Computed values

CsRbCa2Sb2 (P4mm, tetragonal) was studied in r2SCAN, where its ΔEf equals -1.0 eV per atom.
Within PBEsol, TaCuGeSi (P4/nmm, tetragonal) (in the HfCuGeSi lattice) is found to have a resistivity ρ at 300 K of 55 micro-ohm cm.
LaYCN2O2 (P3m1) (at 15 GPa) was studied in GW (G₀W₀@PBE), where its calculated lowest direct bandgap equals 5.256 eV.
Within r2SCAN+D3(BJ), Ga2Al2Te5S (Cm) is found to have a ΔEf of -0.5 eV per atom.
Within HSE06, Cd3Zn3S2Se4 (P3m1) (remark: without LO-TO splitting) is found to have a highest optical phonon frequency at Γ of 319 cm^-1.
BeZn3S4 (R3m, rhombohedral) (uniaxial strain ∥ [1-100]: +1.6%) was studied in PBEsol (remark: without LO-TO splitting), where its highest optical phonon frequency at Γ equals 591 cm^-1.
Rb2PdAsP (P21/m) (+1.2% biaxial strain in the (001) plane) was studied in HSE06, where its calculated electronic band gap equals 1.7 eV.
VF2Cl2 (P2/c, monoclinic) (at 6 gigapascals) was studied in r2SCAN+D3(BJ), where its lowest q = 0 optical phonon frequency ν_opt (minus sign if imaginary) equals 99.16 cm^-1.